DFT results

| compound | space group | functional | remark | enthalpy of mixing ΔH_mix from the Cmmm end members V₅Cr and Nb₅Cr [meV per atom] |
|---|---|---|---|---|
| Nb₃V₂Cr | Cmmm | PBEsol | doubtful: the cell and its end members may not have kept one structure | 33.36 |